Q: What does TASK give for an atomically thin sheet of PbAt2?
A: The electron affinity χ is 2.9 eV.

Q: What does r2SCAN meta-GGA give for SrCaGe2N2 (P4mm) (1 + 1 superlattice)?
A: The density ρ is 4.823 g/cc, the nearest-neighbor distance averaged over all atoms is 2.044 angstrom, the cell length a is 3.765 angstrom, the unit cell dimension c is 7.311 angstrom, the average distance d_avg from Ca to the 5 nearest atoms is 2.625 angstrom and the average distance d_avg from Sr to the 5 nearest atoms is 2.630 angstrom.

Q: What does SevenNet-l3i5 (machine-learned potential) give for CuPtCo2O4 (P2/m) (1 + 1 superlattice)?
A: The Hill shear modulus is 35.99 GPa, the aggregate Young's modulus Y (VRH) is 95.80 GPa, the ν (Hill average) is 0.331, the longitudinal acoustic velocity (polycrystalline average) is 4.106 km/s, the transverse sound velocity vt of the polycrystalline aggregate is 2.065 km/s and the θD from elastic constants is 311.6 K.

Q: What does r2SCAN meta-GGA give for Sc3InS6 (R3)?
A: The E_form is -1.8 eV atom⁻¹.

Q: What does GGA-PBEsol give for Zr3Cd (Pm-3n)?
A: The E_form is -0.1 eV atom⁻¹.

Task: estimate the r2SCAN meta-GGA result for TaWRh4Ni2 (Amm2) (1 + 1 superlattice).
Answer: E_form -0.4 eV atom⁻¹

Task: estimate the GGA-PBEsol result for CuNiZn2Ge (P2/m) (1 + 1 superlattice).
Answer: θD from elastic constants 385.0 K

Task: estimate the M06-SX result for MgZnO2 (P3m1) (2 + 2 superlattice).
Answer: theoretical band gap 3.6 eV
As measured, Mg0.5Zn0.5O (alloy) has a band gap of 4.5 eV (film).

Q: What does PBE0 give for Rb2K2ZnCdPbSn (Cm) (1 + 1 superlattice)?
A: The theoretical band gap is 1.0 eV.

Q: What does r2SCAN meta-GGA give for SrCaIr2O6 (Amm2) (1 + 1 superlattice)?
A: The density ρ is 8.595 g/cc, the nearest-neighbor distance averaged over all atoms is 2.090 angstrom, the cell length a is 7.361 angstrom, the lattice parameter b is 3.204 angstrom, the unit cell dimension c is 9.962 angstrom and the average distance d_avg from Ca to the 8 nearest atoms is 2.457 angstrom.

Q: What does r2SCAN meta-GGA give for TiVB2 (Amm2) (1 + 1 superlattice)?
A: The theoretical band gap is 0.0 eV.

Q: What does r2SCAN meta-GGA give for TaNbGaC (Pm) (1 + 1 superlattice)?
A: The electronic density of states near the Fermi level (within about 0.4 eV) is 0.320 states/eV per atom.

Task: estimate the PET-OMat-S (machine-learned potential) result for AgPtCu2 (P2/c) (4 + 4 superlattice).
Answer: E_form 0.0 eV atom⁻¹

Q: What does r²SCAN+rVV10 give for cubic BaPbO3 (Pm-3m)?
A: The electronic density of states near the Fermi level (within about 0.4 eV) is 0.285 states/eV per atom.

Task: estimate the HSE06 hybrid DFT result for Sc2AuTl (P4/mmm).
Answer: E_form -0.6 eV atom⁻¹

Q: What does SevenNet-0 (machine-learned potential) give for Co2CuAl3 (Cmmm)?
A: The E_form is -0.5 eV atom⁻¹.

Task: estimate the HSE06 hybrid DFT result for HfTiIr2 (P4/mmm) (1 + 1 superlattice).
Answer: theoretical band gap 0.0 eV

Task: estimate the r²SCAN+rVV10 result for Ga2AsP (Pca2_1) (2 + 2 superlattice).
Answer: direction-averaged hole mass mh (harmonic mean) 0.223 m_0

Q: What does BEEF-vdW give for CoSeS (Pmn21)?
A: The electronic density of states near the Fermi level (within about 0.4 eV) is 0.460 states/eV per atom, the spin polarisation near the Fermi level is 40.92 % and the largest single-site spin moment (m_max) is 0.954 μ_B.

Task: estimate the r2SCAN meta-GGA result for Y2CuAgO4 (P-3m1) (2 + 2 superlattice) (remark: doubtful).
Answer: direction-averaged hole mass mh (harmonic mean) 4.424 m_0

Q: What does GGA-PBEsol give for FeWP2 (P6_3/mmc)?
A: The cell length a is 3.251 angstrom, the unit cell dimension c is 11.26 angstrom, the density ρ is 9.725 g/cc, the nearest-neighbor distance averaged over all atoms is 2.295 angstrom and the average distance d_avg from Fe to the 6 nearest atoms is 2.239 angstrom.

Q: What does r2SCAN meta-GGA give for Ni6SnSb (Fm-3m) (1 + 1 superlattice)?
A: The electronic density of states near the Fermi level (within about 0.4 eV) is 0.622 states/eV per atom.

Q: What does r2SCAN meta-GGA give for InAg3Sb (Pmmn)?
A: The density ρ is 8.874 g/cc, the nearest-neighbor distance averaged over all atoms is 2.896 angstrom, the cell length a is 3.320 angstrom, the lattice parameter b is 5.849 angstrom, the unit cell dimension c is 10.80 angstrom and the average distance d_avg from Ag to the 9 nearest atoms is 2.951 angstrom.

Task: estimate the HSE06 hybrid DFT result for NbVCr4 (F-43m) (1 + 1 superlattice) (remark: doubtful: it includes the strain energy of another functional's geometry).
Answer: E_form 0.8 eV atom⁻¹

Task: estimate the SevenNet-l3i5 (machine-learned potential) result for ZrNb2Cd (P4_2/mmc).
Answer: C44 25.56 GPa, ω_max(Γ) of the simulation cell 230.7 cm^-1 and ν (Hill average) 0.391

Task: estimate the r2SCAN meta-GGA result for AlSiP (P3m1).
Answer: volume per atom 20 A^3/atom

Task: estimate the HSE06 hybrid DFT result for Sc2CuAl3 (P3m1).
Answer: electronic density of states near the Fermi level (within about 0.4 eV) 0.447 states/eV per atom

Q: What does HISS give for Hf2IrPdSi2 (P2_1/c) (2 + 2 superlattice)?
A: The electronic density of states near the Fermi level (within about 0.4 eV) is 0.294 states/eV per atom.

Task: estimate the MACE-MPA-0 (machine-learned potential) result for Pb2Cd2S3Se (R3m).
Answer: volume per atom 24 A^3/atom

Q: What does MACE-MPA-0 (machine-learned potential) give for TaMoC2 (P-6m2) (2 + 2 superlattice)?
A: The E_form is -0.2 eV atom⁻¹.

Task: estimate the r2SCAN meta-GGA result for CeZrS4 (P4/nmm) (2 + 2 superlattice).
Answer: median optical transition energy 2.804 eV

Q: What does rSCAN give for Sr2MnZnO2SeS (P3m1) (1 + 1 superlattice)?
A: The largest single-site spin moment (m_max) is 4.269 μ_B.